| Formula | Space group | Case | Theory | Remark | Result |
|---|---|---|---|---|---|
| a free-standing (101) film of 5 cation layers cut from non-polar orthorhombic (Pbcn) ZrO2 | - | indexed on a 5.0 × 5.6 × 5.2 Å cell, bare | LDA on r2SCAN+rVV10 geometries | not checked against measurements | bulk energy of the parent phase with respect to monoclinic P21/c bulk 198.1 meV per cation |
| a free-standing (001) film of 2 cation layers cut from polar orthorhombic (Pca21) HfO2 | - | polar axis c, with 2 H2O taken up on each face and 1 × (H⁺ taken off on the positive face and H⁺ added on the negative face) per 26 Å² cell | one-shot HSE06 on r2SCAN+rVV10 orbitals and geometries | not checked against measurements; rough, as the bare film leaves this phase | H2O adsorption energy per cell relative to the bare film (negative = favorable) -4.411 eV |
| eighth transition state in the aqueous cleavage of the Si-N bond of SiF3-NHSiH3 (a cluster model of silicon nitride) by water (helped by H2PO4⁻) | - | 3 further explicit waters, etchant at 1 mol/L, associative path; at this point: Si-N breaks | ωB97M-V/SMD//B3LYP-D4 | - | Wiberg bond order (WBO) of the silicon–nitrogen bond to the leaving group 0.03; IAO net charge q(Si) of the central atom 2.00 e; IAO partial charge of the leaving nitrogen atom -1.03 e |
| AlBr3 adsorbate on W(110) | - | - | r2SCAN+rVV10//rev-vdW-DF2 | the same calculation in rev-vdW-DF2 missed its lab check; a pose with a barely broken bond is lower; some starts fell apart, so it may be short-lived | energy of adsorption (negative = exothermic) -3.14 eV; energy of formation from Al(s), HBr(g) and H2(g) -6.26 eV |
| amorphous In-Ga-Zn oxide (In:Ga:Zn = 5:1:6) | - | Zn atom (bonded to 4 O at 1.94 to 2.00 Å), defect-free, quenched sample 4 | r2SCAN with semicore states | such values missed their lab check; a learned potential made the glass | nuclear quadrupole coupling constant C_Q of ⁶⁷Zn 23.1 MHz |
| amorphous InGaZnO4 with an OH coverage of 6.9 nm⁻² | - | etch step *In + *OH + HF(g) + H2O(g) → *In-F + H2O(g) + H2O(g) (HF turning OH into H2O, with H2O as the proton's relay, with its F going to In), 1.16 nm² surface cell | r2SCAN+rVV10 | one patch of a glass that a learned potential made; the saddle covers only a later part of the step; the surface is metastable, as it has a lower form | q_TS(In) of the reacting atom (Bader) 2.00 e; q_TS(Zn) of the reacting atom (Bader) 1.32 e; q_TS(F) of the reacting atom (Bader) -0.82 e |
| gaseous Al(NMe2)2⁻ | - | singlet, anion of: bis(dimethylamido)aluminium | ωB97X-D3(BJ) | - | Hirshfeld charge of the aluminum atom -0.12 e; Hirshfeld charge per dimethylamido ligand -0.44 e |
| aqueous equilibrium [Ni(C4H5O6)(H2O)4]⁺ + H2O ⇌ [Ni(C4H4O6)(H2O)5] + H⁺ | - | ligand, in any protonation state: L-tartrate | PBE0-D3(BJ)/SMD//B3LYP-D4 with no outer waters and a literature proton hydration energy | the same calculation in ωB97M-V/SMD missed its lab check; the method's mean absolute error on like measurements is 4.1 log units | pKa (25 °C) 3.6 |
| 3C-SiC (F-43m) with Ge on 0.926% of the C sites (4.5×10²⁰ cm⁻³) | - | periodic array of neutral dopants, at the undoped r2SCAN lattice, no spin-orbit coupling | LAK on r2SCAN geometries | not checked against measurements; the valence band edge is ill-defined | calculated average position of the impurity-derived gap band with respect to the valence band top 0.25 eV; calculated minimum energy E_min of the impurity-derived gap states (vs. VBM) 0.18 eV; calculated upper edge of the in-gap impurity band relative to the VBM 0.34 eV; electron filling of the in-gap dopant band 100 %; degree of localisation on Ge of the impurity band in the gap 23 %; weight of the in-gap impurity band on the neighbors of Ge 17 % |
| gas-phase reaction Si3H8 + H2O → SiH2(SiH3)(OH) + SiH4 | - | - | r2SCAN-D4//PBE0-D3(BJ) | not checked against measurements | ΔH(298 K) of reaction -66.7 kJ/mol |
| low quartz (SiO2) | - | defect pair of a F interstitial defect and a Ge-for-Si substitution, charge -1, atom: F with 1 Ge at 1.84 Å, part of the defect | PBEsol ΔSCF on r2SCAN geometries | such values missed their lab check, which had only other elements | F 1s core-level binding energy shift relative to substitutional F on the O site in charge state +1 -7.28 eV |
| nitrogen substituting for oxygen in amorphous indium gallium zinc oxide (In:Ga:Zn = 2:2:1) | - | 4-fold O site, pre-defect In–O distances 2.10/2.11/2.16/2.65 Å | HISS | a learned potential made the glass; not checked against measurements, and a related check on crystals missed; a single hole may be bound too weakly; one site in one model | (+1/0) donor level below the conduction band 1.52 eV; (0/−1) acceptor level below the conduction band 1.59 eV; (+1/0) donor level above the valence band 1.82 eV; (0/−1) acceptor level above the valence band 1.76 eV |
| amorphous RhAl | - | melt-quenched, atoms at rest | LDA + Kubo-Greenwood on PBEsol geometries | the same calculation in r2SCAN missed its lab check on glasses; a learned potential made the glass | residual (temperature-independent) part of the resistivity 173 uOhm cm |
| organosilicate glass (SiCOH) with CH3/Si = 2/3 (Si27C18O45H54 model) | - | reaction Si-O + HF → Si-F + H-O of one molecule with one Si-O bond, one typical bond, r = 1.61 Å, θ(Si–O–Si) = 145°, nearest neighbors of attacked Si: 4 O, of leaving O: 2 Si | PBE0-D3(BJ) on r2SCAN+rVV10 geometries | the glass is a bond-switching model | calculated E_LUMO − E_HOMO at Γ for the starting cell without the molecule 7.88 eV; calculated cell bandgap at the Γ point with the molecule adjacent, prior to reaction 7.93 eV; calculated band gap E_g of the simulation cell (Γ point, product) 7.86 eV |
| β-Si3N4 | No. 176 | defect pair of a P-for-Si substitution and a P-for-Si substitution, charge +1, spin 1/2, about C1 symmetry, nucleus: Si with 4 N at 1.72 to 1.76 Å, 3.02 Å from the atom with the most spin | HSE06 hybrid DFT | this charge is never the stable one | site spin magnetisation (Voronoi-cell integration) 0.008 electrons; net s-electron spin within the atom's projector augmented-wave sphere 0.002 electrons; atomic p spin population ρ_p (PAW sphere) 0.003 electrons; N_d↑ − N_d↓ in the atom's PAW sphere 0.001 electrons |
| gas-phase dissociative electron attachment e⁻ + CoCl(tmeda) → Co(tmeda) + Cl⁻ | - | tmeda: tetramethylethylenediamine | r2SCAN-D4//ωB97X-D3(BJ) | not checked against measurements; a ground state's spin is unsure | reaction threshold energy from thermochemistry at 0 K 1.55 eV |
| bare WC(0001), ending in W | - | reaction MoOCl4 → MoOCl3* + Cl*, 10 Pa gas pressure, 0.88 nm² cell | transition-state theory on optB88-vdW//r2SCAN+rVV10 | r2SCAN+rVV10 missed its lab check on sticking probabilities; an upper limit; no saddle was found | log10 of the reaction probability at 250 °C 0.0 |
| BaSnO3 perovskite | - | R-3m phase, (111) film, biaxial strain of -2%, a ≤ b ≤ c in pseudocubic notation | PBEsol on r2SCAN+rVV10 geometries | this method missed its lab check | optical dielectric constant along the a axis 4.80; b-axis optical permittivity 4.80; cc component of the high-frequency dielectric tensor ε_∞ 4.77 |
| the gas-phase oxygen transfer RhCl(CO)2 + N2O → RhOCl(CO)2 + N2 | - | - | r2SCAN-D4//ωB97X-D3(BJ) | the same calculation in ωB97M-V missed its lab check on transition metals' reaction enthalpies | molar reaction enthalpy Δ_rH at T = 298 K -31.3 kJ/mol |
| isolated neutral Si–Sc diatomic system | - | lowest electronic state found, unrestricted calculation | scalar-relativistic r2SCAN | - | mean-square total spin ⟨S²⟩ at a distance of 1.6 Å 0.76; mean-square total spin ⟨S²⟩ at a distance of 1.8 Å 0.76; mean-square total spin ⟨S²⟩ at a distance of 2 Å 0.77; mean-square total spin ⟨S²⟩ at a distance of 2.2 Å 1.17 |
| bare rutile TiO2(110) | - | ordered monolayer of the phosphonic acid C12H27O3P (R-PO(OH)2 → RPO3H* + H*, R = dodecyl, H* on a surface anion), coverage 3.49 molecules nm⁻², 2 per surface cell | rev-vdW-DF2 | this kind of calculation missed its lab check; sensitive to the slab's thickness; such changes were mostly too negative; protons moved, so the layer isn't quite the equation's product | work function shift relative to the uncoated surface, from the vacuum potential step in the absence of band bending -1.46 eV |
| In2O3 (space group Ia-3) with 6.25% of the In atoms replaced by Hf (1.9×10²¹ cm⁻³) | - | periodically repeated neutral dopants, site with 6 O neighbors and point symmetry 2, r2SCAN lattice constants of the pristine host, no SOC | LAK on r2SCAN geometries | the same calculation in HSE06 missed its lab check; another form is close in energy, and other methods may prefer it | Fermi energy measured from the top of the valence band 3.661 eV; energy upshift ΔE of the fundamental absorption edge 1.771 eV; m*_opt (electrons) 0.480 m_e; Drude plasma frequency 2.34 eV |
| gas-phase reaction SiF3(OtBu) → SiF3 + OtBu | - | - | CCSD(T)//PBE0-D3(BJ) | not checked against measurements | bond dissociation energy at 298 K (as an enthalpy) 542.1 kJ/mol |
| W segregated to the coincidence interface between Mo(001) and TiN(001) | - | most open Mo site substituted (one solute per 0.79 nm²), 8:9 commensurate cells, misorientation 45°, TiN strains -0.7% and -0.7% | r2SCAN meta-GGA | not checked against measurements; an idealized interface, with no sites tried inside the TiN | E_seg relative to a substitutional site in bulk Mo (negative if bound) 0.24 eV |